Calculated properties

* GaAl7N8 (space group Cm, monoclinic): at 0 K, r2SCAN max. clamped EO coefficient r_ij 2.07 pm/V, highest ratio of constant-strain n³r to relative permittivity along the field 2.11 pm/V, constant-strain EO figure of merit n³r in the most favorable direction 19.5 pm/V
* CaPd4P2 (space group P42/mnm): PBEsol with the coupling to phonons linear specific heat coefficient 12.18 mJ/(mol K²)